Relaxed structures from a DFT study of these cases:
- W on Zn's site with added H near the interface of amorphous Al2O3 on amorphous InGaZn4O7
- W on Zn's site near the interface of amorphous Al2O3 on amorphous InGaZn4O7

They can include metastable forms and reference structures, such as a clean host or a free molecule. Learned potentials proposed many of the starting structures, and made any amorphous part.

A periodic cell (Al52Ga11In11O155WZn43, charge +3, net moment 1 μB), relaxed in HSE06:
273
Lattice="11 0 0 0 11 0 0 0 25.5228" pbc="T T T"
O 2.159 0.313 0.003
Zn 3.549 4.396 0.023
Al 3.596 1.341 0.056
Zn 0.541 1.339 0.171
O 5.506 3.903 0.163
O 8.538 7.74 0.184
Al 10.686 4.58 0.352
Zn 2.225 6.978 0.394
Zn 10.502 7.896 0.353
Zn 5.092 8.637 0.376
Ga 6.642 0.5 0.481
In 7.546 5.82 0.635
O 6.993 9.729 0.581
O 3.212 8.844 0.784
Zn 8.599 2.33 1.391
O 2.995 5.596 1.438
O 6.024 7.186 1.452
O 3.902 1.864 1.724
O 10.414 1.583 1.825
O 6.842 1.383 2.088
O 7.741 4.021 2.065
O 0.898 7.581 2.076
In 7.74 8.456 2.11
In 5.675 3.199 2.209
O 10.853 4.479 2.156
Zn 4.455 6.51 2.377
Zn 1.377 5.689 2.591
O 8.746 6.653 2.645
Zn 2.361 8.896 2.599
Zn 10.682 10.912 2.757
O 9.502 9.396 2.939
Ga 3.026 0.944 3.079
O 1.644 10.668 3.058
Zn 0.328 2.78 3.16
O 4.842 4.859 3.344
Zn 10.436 7.678 3.425
In 8.953 4.824 3.628
O 3.777 7.887 3.635
O 6.932 9.59 3.643
Zn 6.249 0.564 3.763
O 2.137 2.395 3.915
O 4.353 10.956 3.869
O 5.391 2.472 4.282
Zn 5.257 8.93 4.411
O 1.967 5.405 4.49
Ga 8.62 10.032 4.587
O 10.202 3.361 4.735
In 3.463 3.822 4.66
O 10.244 0.168 4.775
Zn 5.755 5.682 4.823
O 0.866 8.309 4.792
O 9.911 6.253 5.123
Zn 2.561 7.294 5.057
Zn 0.981 10.252 5.103
O 7.547 4.94 5.248
O 7.629 0.489 5.343
O 6.311 7.311 5.577
Zn 4.226 0.406 5.769
Zn 9.352 1.62 5.837
In 0.387 4.812 5.776
O 8.841 8.642 5.78
Ga 8.094 6.837 5.898
In 6.433 3.081 5.952
O 2.346 0.201 6.175
O 4.771 4.486 6.182
O 5.124 9.706 6.198
In 10.681 7.879 6.506
Zn 1.336 1.697 6.628
O 1.812 3.552 6.749
O 3.17 7.701 6.857
Zn 6.606 10.782 6.899
O 5.335 1.481 7.076
O 8.064 2.587 7.119
Zn 5.167 8.04 7.146
O 0.561 6.162 7.443
O 0.642 9.429 7.375
O 10.626 1.53 7.492
Zn 2.616 9.582 7.457
O 8.72 6.942 7.725
Zn 4.674 5.047 8.022
Zn 2.298 6.748 8.277
Zn 10.923 10.83 8.447
Zn 9.655 2.926 8.47
O 5.6 6.75 8.527
Zn 4.115 1.108 8.64
Zn 6.88 2.188 8.625
Ga 1.934 3.703 8.618
O 6.79 9.91 8.596
O 3.806 10.217 8.827
Zn 10.243 5.782 8.923
Zn 7.223 5.686 9.012
In 8.272 8.584 8.973
O 5.905 3.949 9.055
O 3.066 5.058 9.147
O 2.59 2.139 9.269
O 8.747 4.571 9.255
O 0.318 3.968 9.427
O 9.459 10.149 9.632
O 5.595 1.449 9.981
O 8.522 2.113 9.966
O 2.591 7.559 9.996
O 1.179 10.656 9.953
O 10.557 7.093 10.326
Zn 5.556 7.494 10.338
Zn 5.892 10.482 10.297
O 7.576 7.239 10.415
In 2.94 9.579 10.623
Ga 5.475 3.138 10.708
Ga 8.743 0.505 10.815
In 1.615 1.366 10.98
Ga 8.502 3.727 10.972
Zn 3.482 5.416 11.139
Ga 1.181 7.258 11.122
Zn 10.76 9.781 11.178
O 4.904 9.06 11.294
Zn 0.46 4.426 11.355
O 6.837 3.99 11.588
O 7.335 10.734 11.612
O 10.349 0.691 11.701
Zn 9.059 7.021 11.692
O 3.19 0.301 11.892
O 4.137 3.586 11.921
O 9.641 4.872 11.853
O 5.028 6.339 11.869
O 1.271 8.838 12.018
O 1.749 5.763 12.118
O 0.871 2.776 12.262
O 9.495 8.785 12.563
Zn 6.562 5.515 12.722
O 8.486 2.271 12.89
Zn 4.763 7.957 12.989
Zn 7.766 9.511 12.992
Ga 10.269 1.989 13.096
Al 4.041 0.492 13.375
O 5.515 1.606 13.425
O 8.079 6.352 13.606
Zn 0.106 8.669 13.645
W 4.419 3.321 13.848
Zn 9.693 5.287 13.785
O 3.057 7.543 13.897
Ga 7.267 1.604 14.03
Al 1.995 6.111 14.014
O 6.429 8.451 14.1
O 3.226 1.847 14.155
Zn 1.472 2.7 14.244
O 2.879 4.461 14.219
O 0.205 6.744 14.153
O 5.877 4.374 14.28
O 0.228 1.141 14.351
O 10.552 3.719 14.408
O 4.226 10.017 14.376
O 7.294 10.754 14.619
O 1.285 9.629 14.881
Al 7.626 7.391 15.001
Al 2.882 8.894 15.006
Al 5.813 9.847 15.291
Al 0.374 10.982 15.59
O 7.836 1.855 15.829
O 9.133 7.824 15.847
O 1.716 5.925 15.863
O 4.554 3.2 15.983
Al 0.125 6.775 15.986
O 9.73 10.403 16.018
Al 10.777 3.847 16.134
Al 5.906 4.92 16.081
O 4.305 5.707 16.088
Al 8.168 0.167 16.15
O 1.516 3.263 16.229
Al 2.926 4.495 16.187
O 6.743 6.503 16.189
O 5.365 0.199 16.554
O 10.097 5.463 16.564
O 3.212 8.374 16.636
O 6.474 8.983 16.695
O 7.41 4.245 16.905
O 0.919 0.597 17.047
Al 9.775 8.948 17.034
Al 4.862 1.823 17.096
O 0.375 8.187 17.076
O 9.857 2.955 17.256
Al 7.977 2.617 17.508
Al 3.585 6.501 17.523
Al 1.637 2.032 17.554
Al 8.605 5.374 17.581
O 7.731 0.003 17.834
Al 6.448 7.509 17.812
O 3.312 1.563 17.918
Al 1.941 8.642 17.884
O 3.054 4.733 17.953
Al 6.082 10.285 18.029
O 6.161 2.446 18.159
O 5.097 6.53 18.465
O 7.822 6.635 18.535
O 2.45 7.19 18.668
O 9.5 9.441 18.701
O 2.242 10.066 18.829
O 1.098 2.971 18.923
O 8.79 1.923 19.064
Al 10.205 3.086 19.124
O 9.168 4.589 19.116
O 5.913 8.832 19.055
O 5.114 0.194 19.334
Al 8.955 0.165 19.294
Al 3.348 0.38 19.26
Al 2.519 4.204 19.537
Al 5.754 3.115 19.731
O 3.956 3.111 20.103
O 6.48 4.707 20.069
O 1.135 5.308 20.09
Al 5.214 5.933 20.127
O 0.745 8.431 20.123
Al 10.015 8.518 20.097
Al 8.187 5.642 20.178
O 10.672 0.274 20.265
Al 2.023 6.968 20.369
Al 1.189 10.169 20.421
O 9.324 7.017 20.484
O 3.58 5.578 20.642
Al 5.026 8.651 20.588
O 7.762 10.81 20.587
O 2.445 0.45 20.783
Al 6.12 0.365 20.914
O 10.536 3.033 20.948
O 3.305 8.336 20.994
O 5.923 2.094 21.153
O 5.868 7.181 21.198
Al 0.567 4.369 21.439
Al 10.749 1.435 21.687
O 9.541 9.2 21.673
O 5.287 9.997 21.661
Al 4.263 2.637 21.85
O 2.191 3.765 22.035
O 8.383 5.554 22.04
O 1.835 6.642 22.155
Al 9.031 7.297 22.215
O 0.952 10.09 22.347
Al 8.41 10.487 22.253
O 9.239 1.131 22.537
Al 3.284 5.336 22.518
Al 2.352 0.329 22.579
O 3.968 1.147 22.76
O 4.713 4.087 22.816
Al 2.98 8.069 22.768
O 1.071 1.624 22.944
O 6.829 0.336 22.988
O 10.787 4.812 22.977
O 7.634 7.941 23.018
Al 5.975 7.229 23.092
O 4.217 6.826 23.16
O 10.441 7.497 23.296
O 7.555 3.39 23.406
Al 8.961 4.584 23.356
Al 10.62 9.321 23.364
Al 5.052 10.572 23.392
Al 7.896 1.672 23.543
O 3.25 9.853 23.493
Al 0.826 6.351 23.668
Al 1.646 3.266 23.773
O 8.959 9.948 23.914
Al 6.038 4.221 23.993
O 2.278 5.085 24.087
O 5.752 8.872 24.093
O 6.531 5.882 24.213
O 1.945 7.863 24.238
Al 7.692 8.89 24.56
O 3.017 2.727 24.759
Al 2.12 9.571 25.011
O 5.033 0.418 25.091
O 0.399 3.17 25.111
O 9.072 4.733 25.144
O 0.297 9.54 25.074
O 8.009 1.481 25.266
O 0.342 6.141 25.431

A periodic cell (Al52Ga11In11O155WZn43, charge +2, net moment 2 μB), relaxed in HSE06:
273
Lattice="11 0 0 0 11 0 0 0 25.5228" pbc="T T T"
Al 3.626 1.36 0.027
Zn 3.578 4.403 0.031
Zn 0.561 1.352 0.16
O 5.531 3.913 0.16
O 8.557 7.764 0.17
Al 10.693 4.599 0.331
Zn 2.244 6.977 0.356
Zn 10.518 7.915 0.392
Zn 5.098 8.65 0.365
Ga 6.648 0.507 0.494
In 7.571 5.834 0.648
O 7.001 9.738 0.573
O 3.211 8.848 0.769
Zn 8.627 2.317 1.387
O 3.002 5.615 1.423
O 6.028 7.207 1.418
O 3.96 1.881 1.688
O 10.438 1.569 1.81
O 7.781 4.001 2.049
O 6.877 1.374 2.1
O 10.869 4.485 2.121
O 0.882 7.601 2.08
In 7.747 8.458 2.106
In 5.736 3.206 2.237
Zn 4.469 6.532 2.355
Zn 1.373 5.702 2.566
O 8.707 6.618 2.583
Zn 2.368 8.891 2.595
Zn 10.682 10.906 2.757
Ga 3.059 0.965 3.024
O 9.529 9.364 2.957
O 1.672 10.688 3.025
Zn 0.344 2.795 3.143
O 4.897 4.884 3.283
Zn 10.47 7.667 3.478
In 8.959 4.821 3.621
O 3.798 7.907 3.615
O 6.955 9.574 3.644
O 4.394 0.012 3.835
Zn 6.308 0.634 3.831
O 2.178 2.429 3.821
O 5.512 2.543 4.354
O 1.969 5.433 4.446
Zn 5.272 8.953 4.424
In 3.486 3.849 4.576
Ga 8.642 9.989 4.605
O 10.222 3.389 4.692
O 10.275 0.153 4.779
Zn 5.765 5.732 4.809
O 0.944 8.375 4.823
O 9.976 6.307 5.048
Zn 1.063 10.327 5.04
Zn 2.62 7.283 5.062
O 7.583 5.009 5.254
O 7.656 0.411 5.353
O 6.354 7.367 5.565
Zn 4.232 0.483 5.71
In 0.404 4.813 5.74
O 8.918 8.63 5.833
Zn 9.386 1.54 5.892
Ga 8.133 6.839 5.885
O 4.639 4.65 6.067
O 2.37 0.197 6.199
In 6.426 3.236 6.158
O 5.021 9.725 6.201
In 10.779 7.918 6.529
O 1.781 3.551 6.739
Zn 1.427 1.659 6.886
O 3.237 7.664 6.854
Zn 6.581 10.794 6.877
O 5.335 1.459 7.029
O 8.172 2.465 7.116
Zn 5.276 8.078 7.187
O 0.559 6.136 7.434
Zn 2.78 9.559 7.403
O 10.675 1.433 7.595
O 0.79 9.308 7.598
O 8.689 6.832 7.719
Zn 4.673 5.128 7.95
O 6.239 4.037 8.192
Zn 2.295 6.777 8.262
Zn 9.678 2.848 8.507
O 6.729 9.709 8.461
Zn 10.991 10.748 8.55
Zn 4.181 1.152 8.567
Ga 1.961 3.788 8.579
O 5.598 6.763 8.554
Zn 6.966 2.332 8.738
Zn 7.308 5.602 8.802
O 3.821 10.267 8.92
Zn 10.269 5.714 8.952
In 8.246 8.47 8.99
O 2.576 2.12 9.062
O 3.139 5.06 9.155
O 8.81 4.464 9.338
O 0.396 3.98 9.482
O 9.438 10.045 9.621
O 5.641 1.438 9.919
O 8.545 2.027 10.044
O 2.484 7.57 9.968
Zn 5.684 10.252 10.088
O 1.105 10.793 10.181
O 10.515 7.059 10.33
O 7.556 7.111 10.401
Zn 5.556 7.303 10.411
In 2.837 9.535 10.646
Ga 8.551 0.328 10.719
In 1.905 1.521 10.939
Ga 8.466 3.663 11.062
Ga 1.139 7.191 11.131
Zn 3.503 5.224 11.173
O 4.774 8.87 11.27
Zn 10.698 9.75 11.27
Ga 5.468 2.505 11.351
O 6.674 3.891 11.387
Zn 0.4 4.388 11.421
O 7.11 10.529 11.417
Zn 8.998 6.952 11.696
O 3.385 0.315 11.764
O 3.9 3.359 11.874
O 9.585 4.892 11.892
O 9.833 0.323 12.021
O 5.003 6.169 11.998
O 1.206 8.773 12.048
O 1.737 5.711 12.132
O 0.686 2.609 12.175
O 9.389 8.642 12.659
Zn 6.54 5.291 12.772
O 8.463 2.527 12.928
Ga 10.149 1.794 13.029
Zn 4.781 7.885 13.002
Zn 7.751 9.647 12.993
O 5.533 1.649 13.18
Al 4.044 0.473 13.34
O 7.989 6.233 13.66
Zn 0.028 8.611 13.694
Zn 9.669 5.294 13.829
W 4.282 3.267 13.907
O 3.057 7.536 13.911
O 3.108 1.73 14.103
Al 2.01 6.101 14.06
O 6.42 8.475 14.092
Ga 7.169 2.141 14.157
Zn 1.366 2.724 14.233
O 2.731 4.423 14.263
O 0.256 6.718 14.26
O 0.101 1.214 14.423
O 6.135 3.961 14.389
O 4.219 10.031 14.355
O 10.639 3.845 14.486
O 7.207 10.874 14.58
O 1.263 9.663 14.835
Al 7.61 7.404 14.963
Al 2.864 8.922 14.973
Al 5.821 9.873 15.261
Al 0.338 10.986 15.584
O 9.091 7.819 15.849
O 7.844 1.932 15.861
O 4.361 3.066 15.982
Al 6.011 4.915 16.046
O 4.364 5.574 16.044
O 1.859 5.994 15.996
O 9.684 10.407 15.976
Al 8.132 0.212 16.068
Al 0.233 6.756 16.08
Al 10.79 3.859 16.207
Al 2.955 4.383 16.221
O 6.715 6.533 16.162
O 1.493 3.237 16.299
O 5.331 0.203 16.563
O 3.205 8.407 16.604
O 10.183 5.491 16.699
O 6.478 9.015 16.682
O 7.461 4.281 16.949
Al 9.738 8.96 17.003
O 0.88 0.558 17.066
Al 4.797 1.794 17.131
O 0.367 8.239 17.072
O 9.844 2.966 17.31
Al 3.517 6.469 17.42
Al 1.594 1.993 17.598
Al 7.967 2.63 17.558
Al 8.651 5.402 17.637
O 7.731 0.071 17.789
Al 6.42 7.523 17.774
Al 1.953 8.665 17.867
O 3.267 1.542 17.978
O 3.084 4.702 17.973
Al 6.094 10.303 18.007
O 6.119 2.486 18.138
O 5.039 6.572 18.406
O 7.787 6.649 18.533
O 2.423 7.184 18.626
O 9.479 9.461 18.679
O 2.253 10.059 18.85
O 1.077 2.958 18.966
O 5.918 8.852 19.038
O 8.758 1.951 19.118
Al 10.186 3.103 19.168
O 9.157 4.612 19.177
O 5.129 0.215 19.332
Al 8.946 0.182 19.272
Al 3.357 0.361 19.294
Al 2.51 4.197 19.547
Al 5.729 3.137 19.724
O 6.444 4.733 20.049
O 3.944 3.112 20.128
O 1.122 5.314 20.078
Al 5.179 5.966 20.063
O 0.732 8.437 20.123
Al 10.002 8.541 20.078
Al 8.14 5.677 20.192
O 10.677 0.289 20.258
Al 2.02 6.972 20.338
Al 1.185 10.169 20.43
O 9.293 7.049 20.471
O 3.567 5.59 20.628
Al 5.031 8.666 20.567
O 7.766 10.812 20.572
O 2.447 0.443 20.802
Al 6.133 0.38 20.911
O 10.523 3.049 20.984
O 3.308 8.347 20.97
O 5.936 2.113 21.143
O 5.863 7.186 21.165
Al 0.557 4.394 21.441
O 5.287 10.009 21.647
Al 10.757 1.441 21.691
O 9.546 9.22 21.663
Al 4.289 2.644 21.861
O 2.176 3.794 22.035
O 8.366 5.586 22.041
O 1.834 6.658 22.137
Al 9.031 7.326 22.204
Al 8.415 10.498 22.242
O 0.949 10.103 22.355
O 9.243 1.137 22.534
Al 3.285 5.352 22.508
Al 2.357 0.339 22.59
Al 2.978 8.083 22.744
O 3.978 1.159 22.766
O 4.717 4.102 22.818
O 1.082 1.636 22.945
O 6.832 0.351 22.962
O 10.778 4.853 22.97
O 7.629 7.973 22.996
O 4.219 6.844 23.14
Al 5.979 7.24 23.072
Al 8.955 4.61 23.346
O 10.439 7.519 23.283
O 7.561 3.404 23.395
Al 10.62 9.335 23.372
Al 5.064 10.574 23.382
Al 7.899 1.684 23.536
O 3.257 9.862 23.479
Al 0.822 6.375 23.654
Al 1.658 3.287 23.768
O 8.962 9.964 23.907
Al 6.049 4.243 23.995
O 2.287 5.109 24.084
O 5.754 8.887 24.081
O 6.541 5.905 24.203
O 1.944 7.883 24.215
Al 7.698 8.902 24.554
O 3.029 2.75 24.749
Al 2.127 9.583 25.002
O 5.053 0.423 25.076
O 0.403 3.184 25.091
O 9.077 4.753 25.128
O 0.305 9.558 25.079
O 8.007 1.488 25.258
O 0.349 6.164 25.419
O 2.185 0.332 25.501

A periodic cell (Al52Ga11In11O155WZn43, charge +2), relaxed in HSE06:
273
Lattice="11 0 0 0 11 0 0 0 25.5228" pbc="T T T"
Al 3.649 1.391 0.019
Zn 3.592 4.442 0.028
Zn 0.582 1.401 0.159
O 5.55 3.96 0.158
O 8.569 7.776 0.154
Al 10.708 4.627 0.323
Zn 5.11 8.673 0.349
Zn 2.244 7.028 0.379
Zn 10.523 7.943 0.4
Ga 6.668 0.523 0.495
In 7.58 5.845 0.646
O 7.015 9.753 0.557
O 3.225 8.89 0.767
Zn 8.63 2.341 1.392
O 2.998 5.645 1.418
O 6.023 7.222 1.398
O 3.969 1.898 1.683
O 10.442 1.594 1.792
O 7.774 4.018 2.045
O 6.883 1.391 2.099
O 10.867 4.508 2.112
O 0.886 7.633 2.081
In 7.744 8.468 2.087
In 5.733 3.222 2.236
Zn 4.47 6.556 2.353
Zn 1.364 5.725 2.558
O 8.691 6.626 2.56
Zn 2.379 8.929 2.593
Zn 10.68 10.92 2.724
O 9.528 9.376 2.921
Ga 3.061 0.993 3.025
O 1.67 10.718 3.007
Zn 0.325 2.819 3.142
O 4.872 4.895 3.271
Zn 10.47 7.696 3.483
In 8.933 4.846 3.624
O 3.789 7.929 3.614
O 6.947 9.591 3.613
O 4.382 0.028 3.844
Zn 6.293 0.655 3.831
O 2.165 2.459 3.792
O 5.515 2.557 4.336
O 1.933 5.475 4.443
Zn 5.283 8.959 4.416
In 3.436 3.887 4.569
Ga 8.631 10.011 4.566
O 10.256 0.174 4.735
O 10.18 3.405 4.678
Zn 5.75 5.726 4.793
O 0.914 8.414 4.833
O 9.948 6.332 5.034
Zn 1.042 10.375 5.026
Zn 2.587 7.322 5.05
O 7.649 0.419 5.331
O 7.566 5.028 5.269
O 6.316 7.373 5.532
Zn 4.227 0.452 5.732
In 0.353 4.854 5.736
O 8.888 8.643 5.787
Zn 9.369 1.565 5.851
Ga 8.094 6.876 5.889
O 4.611 4.658 6.047
In 6.398 3.235 6.14
O 2.352 0.212 6.194
O 5.071 9.728 6.202
In 10.728 7.963 6.531
O 1.714 3.611 6.708
O 3.186 7.717 6.85
Zn 6.628 10.774 6.887
O 5.342 1.447 7.034
Zn 1.466 1.683 6.986
O 8.107 2.419 7.111
Zn 5.222 8.066 7.153
Zn 2.693 9.588 7.416
O 10.637 1.462 7.549
O 0.471 6.184 7.456
O 0.716 9.359 7.608
O 8.621 6.877 7.736
Zn 4.624 5.116 7.932
O 6.183 4.013 8.174
Zn 2.225 6.832 8.251
Zn 9.594 2.814 8.448
Zn 4.138 1.171 8.546
O 5.574 6.761 8.512
O 6.81 9.757 8.511
Zn 10.944 10.816 8.543
Ga 1.9 3.852 8.552
Zn 6.834 2.252 8.698
Zn 7.254 5.604 8.708
O 2.465 2.111 8.848
O 3.765 10.284 8.907
Zn 10.22 5.727 8.992
O 3.063 5.163 9.074
In 8.24 8.432 9.149
O 8.755 4.442 9.216
O 0.382 4.05 9.533
O 9.454 10.054 9.682
O 5.567 1.384 9.937
O 2.184 7.725 9.924
Zn 5.61 10.227 10.047
O 8.496 1.966 10.053
O 1.104 10.965 10.171
Zn 5.49 7.248 10.382
O 10.235 7.029 10.469
O 7.474 7.074 10.506
In 2.777 9.587 10.646
Ga 8.414 0.262 10.707
In 2.025 1.696 10.923
Ga 8.312 3.667 10.875
Zn 3.393 5.13 11.121
Ga 0.916 7.238 11.115
O 4.684 8.83 11.19
Zn 10.802 10.017 11.24
Ga 5.255 2.515 11.347
O 3.527 3.188 11.341
O 6.544 3.84 11.286
O 7.037 10.375 11.407
Zn 0.28 4.326 11.503
O 3.227 0.248 11.876
O 9.424 4.712 11.876
O 4.846 6.146 11.924
Zn 8.797 6.785 11.952
O 1.63 5.758 12.062
O 0.911 8.769 12.117
O 9.53 0.085 12.208
O 0.486 2.477 12.152
Zn 6.278 5.154 12.728
Zn 4.826 7.923 12.944
Ga 9.986 1.63 13.057
O 5.357 1.734 13.089
Zn 7.678 9.712 13.073
O 8.369 2.487 13.221
Al 3.961 0.572 13.399
O 8.956 8.291 13.523
O 7.835 5.976 13.661
Zn 9 4.4 13.789
Al 2.076 6.191 13.836
Zn 10.877 8.549 13.802
O 3.124 7.609 13.866
O 3.019 1.917 14.049
Zn 1.23 2.668 14.127
O 2.816 4.54 14.13
O 6.329 8.482 14.128
W 4.293 3.368 14.317
O 6.318 3.919 14.339
Ga 6.949 1.961 14.401
O 0.514 6.8 14.416
O 4.183 10.135 14.423
O 10.973 1.175 14.481
O 10.691 3.936 14.495
O 7.111 10.926 14.679
Al 7.747 7.4 14.813
O 1.238 9.671 14.825
Al 2.856 8.981 14.946
Al 5.784 9.813 15.343
O 5.221 2.121 15.497
Al 0.28 10.927 15.614
O 4.589 4.637 15.855
Al 6.372 4.881 15.888
O 8.018 1.849 15.982
O 6.552 6.595 15.996
O 9.643 10.207 15.985
O 2.235 6.095 16.133
Al 8.134 0.119 16.176
Al 10.854 3.862 16.201
Al 0.531 6.738 16.163
O 9.027 7.394 16.249
O 1.556 3.236 16.273
Al 2.856 4.433 16.327
O 3.222 8.47 16.6
O 6.737 9.012 16.697
O 7.842 4.403 16.759
O 5.279 10.918 16.761
O 10.584 5.466 16.871
O 0.92 0.536 17.049
O 0.429 8.262 17.092
Al 9.719 8.805 17.079
Al 5.015 1.603 17.157
O 10.037 2.903 17.331
Al 8.165 2.733 17.532
Al 8.887 5.695 17.51
Al 3.407 6.574 17.535
Al 1.641 1.976 17.584
Al 6.44 7.486 17.656
O 7.759 0.051 17.903
O 3.379 1.61 17.886
Al 1.986 8.82 17.861
O 3.14 4.766 18.018
O 6.226 2.605 18.059
Al 6.186 10.217 18.111
O 5.033 6.518 18.251
O 7.752 6.647 18.512
O 2.411 7.342 18.69
O 9.542 9.483 18.703
O 2.311 10.172 18.877
O 1.201 2.963 18.977
O 5.825 8.775 19.018
O 8.829 2.018 19.124
O 9.247 4.692 19.072
Al 10.28 3.173 19.154
Al 8.996 0.238 19.292
Al 3.434 0.479 19.306
O 5.213 0.292 19.361
Al 2.57 4.214 19.607
Al 5.806 3.155 19.683
O 6.486 4.761 20
Al 5.224 5.993 19.983
O 4.013 3.102 20.114
O 1.159 5.37 20.065
Al 8.188 5.692 20.108
Al 10.047 8.604 20.113
O 0.77 8.516 20.183
O 10.722 0.342 20.273
Al 2.007 7.048 20.377
O 9.313 7.104 20.432
Al 1.239 10.245 20.457
O 3.62 5.615 20.598
Al 5.027 8.683 20.593
O 7.82 10.84 20.592
O 2.505 0.518 20.819
Al 6.198 0.424 20.956
O 10.574 3.11 20.968
O 3.314 8.389 21.005
O 6.027 2.167 21.136
O 5.866 7.194 21.139
Al 0.585 4.466 21.439
O 5.33 10.034 21.644
Al 10.794 1.505 21.694
O 9.59 9.262 21.688
Al 4.386 2.667 21.849
O 2.209 3.855 21.995
O 8.417 5.598 21.985
O 1.864 6.678 22.146
Al 9.058 7.337 22.179
Al 8.462 10.539 22.258
O 0.986 10.172 22.381
O 9.285 1.185 22.547
Al 3.324 5.382 22.491
Al 2.402 0.398 22.607
O 4.047 1.191 22.76
O 4.752 4.132 22.806
Al 3.013 8.113 22.769
O 6.864 0.392 22.949
O 1.126 1.702 22.934
O 10.804 4.889 22.973
Al 6.012 7.253 23.048
O 7.658 7.992 22.969
O 4.251 6.868 23.14
Al 8.97 4.649 23.331
O 10.467 7.542 23.265
O 7.582 3.438 23.389
Al 10.647 9.363 23.372
Al 5.093 10.594 23.384
Al 7.929 1.724 23.539
O 3.293 9.895 23.485
Al 0.847 6.402 23.661
Al 1.696 3.333 23.754
O 8.981 9.992 23.917
Al 6.073 4.272 23.993
O 2.317 5.135 24.071
O 5.784 8.905 24.065
O 6.587 5.927 24.177
O 1.968 7.913 24.22
Al 7.718 8.914 24.54
O 3.071 2.783 24.731
Al 2.142 9.62 24.997
O 5.074 0.443 25.074
O 0.443 3.226 25.084
O 9.096 4.779 25.116
O 0.322 9.576 25.083
O 8.016 1.516 25.257
O 0.368 6.195 25.419
O 2.197 0.375 25.465
